Computed values

| Compound | Symmetry | Case | Method | Result |
|---|---|---|---|---|
| Sr4AsBiO | I4mm | on the lattice of Sr4PBiO | DD-r2SCANH | calculated band gap 2.08 eV |
| TaAgGe2 | P4/nmm | - | PET-OMat-S (machine-learned potential) | formation energy -0.02 eV/atom |
| Mg4STe3 | R3m | - | vdW-DF-cx | volume 31.5 Å³/atom |
| GeBi4STe6 | P-3m1 | - | rVV10 | elastic constant C13 24.39 GPa; elastic constant C33 44.84 GPa; elastic constant C44 25.45 GPa; Poisson's ratio (Hill average) 0.252 |